Calculated properties

Q: What does r2SCAN+rVV10 with HSE06 band edges give for P63/mmc AuSn(10-10) on Pnma YCuS2(100) (remark: this method failed a lab check: a barrier's change between two metals on one substrate)?
A: The electron barrier is 1.02 eV and the hole barrier is 1.64 eV.

Task: estimate the r2SCAN with HSE06 band edges result for Ta3Ru on amorphous HfO2 (remark: a learned potential made the glass; doubtful).
Answer: hole barrier 4.04 eV

Task: estimate the r2SCAN+rVV10 with HSE06 band edges result for a film of nickel(111) on rhombohedral perovskite-structured lanthanum aluminate (10−14).
Answer: electron barrier 1.53 eV

Q: What does r²SCAN give for AgIr5La8 (I-4, No. 82)?
A: The energy of formation is -0.7 eV/atom.